First-principles data

CH adsorbed on Ru(0001) precovered with 5.9 N per nm², 1.02 nm² cell by rev-vdW-DF2 → d_min(C–Ru), adsorbate C to surface Ru 2.00 Å, d_C–H of the adsorbed species 1.10 Å